We ran rev-vdW-DF2//r2SCAN+rVV10 on the reaction SiCl4(g) → SiCl3* + Cl* (dissociative adsorption) at two top atoms that surface each other across a trough (bare Si and bare Si) on hydrogen-passivated silicon (110) surface outside the reaction site (1.25 nm² cell) (remark: r2SCAN+rVV10 missed its lab check on barriers) and found that its activation barrier (from the adsorbed state) is 0.37 eV, its transition-state energy (relative to the separated reactants) is 0.05 eV, its reverse barrier is 2.33 eV and its overall barrier (largest rise from any state to a later one) is 0.37 eV. We ran optB88-vdW//r2SCAN+rVV10 on the reaction O-H* + MoCl5 → O-MoCl4* + HCl at a full inhibitor layer of ethanol (bound by EtOH + OH* → C2H5O* + H2O; 5.9 per nm²), less one molecule per cell, on OH-terminated amorphous HfO₂ (6.7 OH nm⁻²) (1.19 nm² cell) (remark: not checked against measurements; from a constrained structure, not a true saddle; its electronic state is in doubt; one patch of a glass that a learned potential made) and found that its activation barrier (from the adsorbed state) is 0.46 eV. When the etch step (*N)2SiF2 + HF(g) + HF(g) → (*N)SiF3 + *NH + HF(g) (HF breaking the Si-N back bond, with a second HF as the proton's relay; once the site has reacted with 1 HF) on a-Si₃N₄ (4.3 F nm⁻², 4.3 NH nm⁻²) (at the Si that starts bonded to F at 1.58, F at 1.58, N at 1.72 and N at 1.74 Å, whose 1.72 Å bond breaks, 1.16 nm² cell) is calculated with HSE06-D3(BJ)//r2SCAN+rVV10 (remark: r2SCAN+rVV10 missed its lab check on barriers; its edge-sharing tetrahedra may be unusually reactive; one patch of a glass that a learned potential made; one site of one small amorphous model; the saddle covers only part of the step; the surface is metastable, as it has a lower form), the activation barrier (from the adsorbed state) is 0.88 eV, the transition-state energy (relative to the separated reactants) is -0.02 eV and the reverse barrier (from the adsorbed products) is 1.62 eV. When the reaction SbH3(g) → SbH2* + H* (dissociative adsorption) at neighbouring atoms of two dimers in one row (bare Ge and bare Ge) on clean Ge(001)-(2×1) surface (2.56 nm² cell) is calculated with HSE06-D3(BJ)//r2SCAN+rVV10 (remark: r2SCAN+rVV10 missed its lab check on barriers; a barrierless path may exist), the activation barrier (from the adsorbed state) is 0.38 eV, the transition-state energy (relative to the separated reactants) is -0.66 eV and the reverse barrier is 1.20 eV. When the etch step (*O)3Si(OH) + H2O(g) → (*O)2Si(OH)2 + *OH (H2O breaking the Si-O back bond) on silanol-terminated alpha-cristobalite SiO₂ (101) surface, 4.9 OH nm⁻², all single silanols (1.63 nm² cell) is calculated with ωB97M-V//r2SCAN+rVV10 (remark: r2SCAN+rVV10 missed its lab check on barriers), the activation barrier (from the adsorbed state) is 1.75 eV, the transition-state energy (relative to the separated reactants) is 1.09 eV and the reverse barrier is 0.71 eV. When the reaction SnH2* → Sn* + H2(g) (elimination from an adsorbed fragment; the group's H leaves with one of its own H atoms) bridging neighbouring atoms of two dimers in one row (Ge and Ge) on otherwise H-passivated Si(001)-2×1 surface with Ge as the topmost atomic layer (2.36 nm² cell) is calculated with HSE06-D3(BJ)//r2SCAN+rVV10 (remark: not checked against measurements), the activation barrier is 1.66 eV and the reverse barrier (from the adsorbed products) is 1.24 eV. We ran rev-vdW-DF2//r2SCAN+rVV10 on the reaction [C6H6N]* + MoOCl4 → Cl* + [C6H6N]MoOCl3 at a full inhibitor layer of aniline (bound by aniline → C6H6N* + ½ H2; 4.5 per nm²) on pristine TiN(100) (1.78 nm² cell) (remark: not checked against measurements; an unconfirmed saddle; its electronic state is in doubt; other bonds change too; the adsorbed precursor is ionized, so this holds only at about one per cell) and found that its activation barrier (from the adsorbed state) is 1.17 eV. When the reaction Zr(NMe2)4 → Zr(NMe2)3* + NMe2* (Zr(NMe2)4 = tetrakis(dimethylamido)zirconium) on bare Co(0001) slab (0.84 nm² cell) is calculated with r2SCAN+rVV10 (remark: this method missed its lab check on barriers; crowded by its periodic images), the activation barrier (from the adsorbed state) is 0.37 eV and the transition-state energy (relative to the separated reactants) is -2.38 eV. We ran HSE06-D3(BJ)//r2SCAN+rVV10 on the etch step CHF3(g) → CHF2 (on 1 O) + F (on 2 Zn) (CHF3 breaking its C-F bond) on bare wurtzite ZnO(10-10) (1.34 nm² cell) (remark: not checked against measurements; a lower path may exist) and found that its activation barrier (from the adsorbed state) is 2.40 eV, its transition-state energy (relative to the separated reactants) is 1.93 eV, its reverse barrier is 2.87 eV and its overall barrier (largest rise from any state to a later one) is 2.40 eV. We ran HSE06-D3(BJ)//r2SCAN+rVV10 on the reaction Sn (second layer) + Si (top layer) → Sn (top layer) + Si (second layer) (direct exchange between the top two layers; the two bonded atoms swap places directly, with no adatom or vacancy to help) on clean Si(001)-2×1, strained by −3.0% in its plane (2.22 nm² cell) (remark: not checked against measurements) and found that its activation barrier is 1.04 eV and its reverse barrier is 1.89 eV. When the reaction H* + H* → H2(g) (recombinative desorption) at two bonded surface atoms (Ga-H and N-H) on otherwise adsorbate-free GaN(112̄0) surface (1.14 nm² cell) is calculated with rev-vdW-DF2//r2SCAN+rVV10 (remark: r2SCAN+rVV10 missed its lab check on barriers), the activation barrier is 2.04 eV and the reverse barrier (from the adsorbed products) is 1.05 eV. We ran ωB97M-V//r2SCAN+rVV10 on the ligand transfer F* + AlH(CH3)2 → H* + AlF(CH3)2, which hands H to a top Zr atom (originally bonded to 6 F) on β-ZrF4(100) (1.54 nm² cell) (remark: r2SCAN+rVV10 missed its lab check on barriers; a higher saddle may lie on the way; a lower path may exist) and found that its activation barrier (from the adsorbed state) is 0.50 eV, its transition-state energy (relative to the separated reactants) is -1.25 eV, its reverse barrier (from the adsorbed products) is 0.33 eV and its overall barrier (largest rise from any state to a later one, desorption included) is 2.21 eV. When the etch step CH3F(g) → CH3 (on 1 O) + F (on 1 Zr) (CH3F breaking its C-F bond) on bare m-ZrO₂(1̄11) surface (1.33 nm² cell) is calculated with ωB97M-V//r2SCAN+rVV10 (remark: not checked against measurements), the activation barrier (from the adsorbed state) is 1.64 eV, the transition-state energy (relative to the separated reactants) is 0.88 eV and the reverse barrier is 2.89 eV. When the reaction Si-C + H2 → Si-H + H-C of one molecule with one Si-C bond in amorphous SiBCN with 8% H (modelled as Si28B24N54C8H10) (at one 1.82 Å bond picked for a low transition state, with the attacked Si bonded to 3 N and 1 C, and the leaving C to 1 B and 2 Si at angles of 106° and 133° to the bond) is calculated with PBE0-D3(BJ) on r2SCAN+rVV10 geometries (remark: barely checked against measurements; the glass is a bond-switching model; other bonds change too; this glass's gap and easiest reactions may be those of defects; probably about 0.2 eV too low, to judge by coupled cluster on molecules; the attacked bond doesn't fully break), the activation barrier (from the molecule's lowest state beside the bond) is 1.56 eV. We ran r2SCAN+rVV10 on the reaction Si-O + H2O → Si-OH + H-O of one molecule with one Si-O bond in a-La₂Si₂O₇ (at one 1.6 Å bond picked as typical, with the attacked Si bonded to 4 O, and the leaving O to 1 Si and 2 La at angles of 124° and 134° to the bond) (remark: barely checked against measurements; a learned potential made the glass; other bonds change too; probably about 0.2 eV too low, to judge by coupled cluster on molecules; the search is unsure in glasses with a metal; the highest of 3 saddles; includes the molecule's move from another atom, where it may react more easily; a higher saddle may lie on the way) and found that its activation barrier (from the molecule's lowest state beside the bond) is 1.61 eV. We ran RPBE//r2SCAN+rVV10 on the reaction Pb (adatom) + Si (top layer) → Pb (top layer) + Si (adatom) (an adatom's exchange into the top layer) on clean Si(001)-2×1 at an in-plane strain of −1.5% (2.29 nm² cell) (remark: not checked against measurements; a higher saddle may lie on the way; a structure isn't fully relaxed) and found that its activation barrier is 1.33 eV and its reverse barrier is 0.90 eV.